Calculated properties

Formula & Symmetry & System & Theory & Result \\
\hline
InAl4PAs4 (010) & Cm & 6.1 Å film & HSE06 & ionization potential 5.80 eV \\
TiNbRu2 intermetallic & P4/mmm & - & PBEsol & compression modulus 244 GPa \\